DFT results

Boltzmann equation in r²SCAN+U gives monoclinic WSi₂O₆ [C2/c, #15] (remark: without scattering by spins) a κ_lat anisotropy ratio (max/min) at 300 K from BTE calculations using r2SCAN with a Hubbard U correction of 1.83, a r2SCAN+U BTE phonon thermal conductivity κ_ph in the direction of poorest heat conduction at 300 K of 4.22 W/m-K and an average lattice thermal conductivity at 300 K from the Boltzmann transport equation with r2SCAN+U of 5.69 W/m-K.
Boltzmann equation in r²SCAN+U predicts that triclinic LiCo(PO₄)F [P1̄, #2] (remark: without scattering by spins) has a κ_lat anisotropy ratio (max/min) at 300 K from BTE calculations using r2SCAN with a Hubbard U correction of 1.45, a r2SCAN+U BTE phonon thermal conductivity κ_ph in the direction of poorest heat conduction at 300 K of 3.82 W/m-K and an average lattice thermal conductivity at 300 K (r2SCAN+U) of 4.50 W/m-K.
Boltzmann equation in r²SCAN+U gives tetragonal La₄Ni₃O₈ [I4/mmm, #139] (remark: without scattering by spins) a κ_lat anisotropy ratio (max/min) at 300 K from BTE calculations using r2SCAN with a Hubbard U correction of 1.87, a r2SCAN+U BTE phonon thermal conductivity κ_ph in the direction of poorest heat conduction at 300 K of 3.25 W/m-K and an average lattice thermal conductivity at 300 K (r2SCAN+U) of 5.14 W/m-K.
Boltzmann equation in r²SCAN+U gives monoclinic NiPtO₃ [P2₁/c, #14] (remark: without scattering by spins) a κ_lat anisotropy ratio (max/min) at 300 K from BTE calculations using r2SCAN with a Hubbard U correction of 1.46, a r2SCAN+U BTE phonon thermal conductivity κ_ph in the direction of poorest heat conduction at 300 K of 17.13 W/m-K and an average lattice thermal conductivity at 300 K (r2SCAN+U) of 20.8 W/m-K.
Boltzmann equation in r²SCAN+U predicts that Mg15CoO16 [P4/mmm] (remark: without scattering by spins) has a κ_lat anisotropy ratio (max/min) at 300 K from BTE calculations using r2SCAN with a Hubbard U correction of 1.09, a r2SCAN+U BTE phonon thermal conductivity κ_ph in the direction of poorest heat conduction at 300 K of 34.64 W/m-K and an average lattice thermal conductivity at 300 K (r2SCAN+U) of 35.7 W/m-K.
Boltzmann equation in r²SCAN+U gives spinel Cu₂GeO₄ [I4₁/amd, #141] (remark: without scattering by spins) a κ_lat anisotropy ratio (max/min) at 300 K from BTE calculations using r2SCAN with a Hubbard U correction of 3.88, a r2SCAN+U BTE phonon thermal conductivity κ_ph in the direction of poorest heat conduction at 300 K of 6.62 W/m-K and an average lattice thermal conductivity at 300 K (r2SCAN+U) of 19.3 W/m-K.
Boltzmann equation in r²SCAN+U gives monoclinic MgNiMnF₆ [P2₁/c, #14] (remark: without scattering by spins) a κ_lat anisotropy ratio (max/min) at 300 K from BTE calculations using r2SCAN with a Hubbard U correction of 1.36, a r2SCAN+U BTE phonon thermal conductivity κ_ph in the direction of poorest heat conduction at 300 K of 4.38 W/m-K and an average lattice thermal conductivity at 300 K (r2SCAN+U) of 5.40 W/m-K.
Boltzmann equation in r²SCAN+U gives monoclinic PbBiMnO₄ [Pc, #7] (remark: without scattering by spins) a κ_lat anisotropy ratio (max/min) at 300 K from BTE calculations using r2SCAN with a Hubbard U correction of 1.82, a r2SCAN+U BTE phonon thermal conductivity κ_ph in the direction of poorest heat conduction at 300 K of 0.58 W/m-K and an average lattice thermal conductivity at 300 K (r2SCAN+U) of 0.76 W/m-K.
Boltzmann equation in r²SCAN+U predicts that orthorhombic GdTiO₃ (remark: without scattering by spins) has a κ_lat anisotropy ratio (max/min) at 300 K from BTE calculations using r2SCAN with a Hubbard U correction of 1.08, a r2SCAN+U BTE phonon thermal conductivity κ_ph in the direction of poorest heat conduction at 300 K of 6.32 W/m-K and an average lattice thermal conductivity at 300 K (r2SCAN+U) of 6.52 W/m-K.
Boltzmann equation in r²SCAN+U predicts that orthorhombic LiFe₂GaRh₂O₈ [P2₁2₁2₁, #19] (remark: without scattering by spins) has a κ_lat anisotropy ratio (max/min) at 300 K from BTE calculations using r2SCAN with a Hubbard U correction of 1.10, a r2SCAN+U BTE phonon thermal conductivity κ_ph in the direction of poorest heat conduction at 300 K of 17.87 W/m-K, an average lattice thermal conductivity at 300 K from the Boltzmann transport equation with r2SCAN+U of 18.56 W/m-K and an average lattice thermal conductivity at 300 K for a grain size of 50 nm (r2SCAN+U) of 4.7 W/m-K.
Boltzmann equation in r²SCAN+U gives monoclinic MoO(PO₄) [Cc, #9] (remark: without scattering by spins) a κ_lat anisotropy ratio (max/min) at 300 K from BTE calculations using r2SCAN with a Hubbard U correction of 2.21, a r2SCAN+U BTE phonon thermal conductivity κ_ph in the direction of poorest heat conduction at 300 K of 3.30 W/m-K and an average lattice thermal conductivity at 300 K (r2SCAN+U) of 5.11 W/m-K.
Boltzmann equation in r²SCAN+U gives tetragonal Ca₂AgNi₂V₂O₈(AsO₄) [I4₁/acd, #142] (remark: without scattering by spins) a κ_lat anisotropy ratio (max/min) at 300 K from BTE calculations using r2SCAN with a Hubbard U correction of 1.03, a r2SCAN+U BTE phonon thermal conductivity κ_ph in the direction of poorest heat conduction at 300 K of 2.88 W/m-K and an average lattice thermal conductivity at 300 K from the Boltzmann transport equation with r2SCAN+U of 2.90 W/m-K.
Boltzmann equation in r²SCAN+U gives tetragonal GeVO₄ [I4₁md, #109] (remark: without scattering by spins) a κ_lat anisotropy ratio (max/min) at 300 K from BTE calculations using r2SCAN with a Hubbard U correction of 1.28, a r2SCAN+U BTE phonon thermal conductivity κ_ph in the direction of poorest heat conduction at 300 K of 17.19 W/m-K and an average lattice thermal conductivity at 300 K (r2SCAN+U) of 18.8 W/m-K.
Boltzmann equation in r²SCAN+U gives h-MnScO₃ (remark: without scattering by spins) a κ_lat anisotropy ratio (max/min) at 300 K from BTE calculations using r2SCAN with a Hubbard U correction of 1.65, a r2SCAN+U BTE phonon thermal conductivity κ_ph in the direction of poorest heat conduction at 300 K of 7.37 W/m-K and an average lattice thermal conductivity at 300 K (r2SCAN+U) of 8.95 W/m-K.
Boltzmann equation in r²SCAN+U predicts that monoclinic ZnNiP₂O₇ [P2₁/c, #14] (remark: without scattering by spins) has a κ_lat anisotropy ratio (max/min) at 300 K from BTE calculations using r2SCAN with a Hubbard U correction of 1.56, a lattice thermal conductivity along the least conductive direction at 300 K (r2SCAN+U) of 2.90 W/m-K and an average lattice thermal conductivity at 300 K from the Boltzmann transport equation with r2SCAN+U of 3.50 W/m-K.
Boltzmann equation in r²SCAN+U predicts that orthorhombic VO [Cmcm, #63] (remark: without scattering by spins) has a κ_lat anisotropy ratio (max/min) at 300 K from BTE calculations using r2SCAN with a Hubbard U correction of 1.29, a r2SCAN+U BTE phonon thermal conductivity κ_ph in the direction of poorest heat conduction at 300 K of 31.60 W/m-K and an average lattice thermal conductivity at 300 K (r2SCAN+U) of 35.3 W/m-K.